Computed values

Task: estimate the DD-RSH-CAM result for substitutional scandium on the tungsten site in monoclinic tungsten oxide WO3 (P21/c) (remark: this charge state isn't settled).
Answer: shortest Sc–O bond length, q = +3 1.86 Å, magnitude of the Sc displacement from its lattice site for defect charge +3 0.74 Å, shortest Sc–O bond length, q = +2 1.89 Å, magnitude of the Sc displacement from its lattice site for defect charge +2 0.75 Å, shortest Sc–O bond length, q = +1 1.93 Å and magnitude of the Sc displacement from its lattice site for defect charge +1 0.56 Å

Task: estimate the DD-RSH-CAM result for substitutional scandium on the dysprosium site in cubic dysprosium oxide Dy2O3 (Ia-3) (Wyckoff 8a site, 6-fold coordinated by O, mean neighbour distance 2.28 Å) (remark: this charge state isn't settled).
Answer: shortest Sc–O bond length, q = +2 2.02 Å and magnitude of the Sc displacement from its lattice site for defect charge +2 0.18 Å